Simulation summary

| formula | system | method | remark | minimum energy thermochemically required for the reaction at 0 K [eV] |
|---|---|---|---|---|
| gas-phase ion-pair formation e⁻ + GaCl2(hmds) → GaCl(hmds)⁺ + Cl⁻ + e⁻ | hmds: bis(trimethylsilyl)amido | ωB97M-V//ωB97X-D3(BJ) | not checked against measurements | 7.20 |
| gas-phase electron-impact dissociative ionization of Sc(iPr)Cl<sub>2</sub> to ScCl<sub>2</sub>⁺ + iPr + 2 e⁻ | - | ωB97M-V//ωB97X-D3(BJ) | not checked against measurements | 9.82 |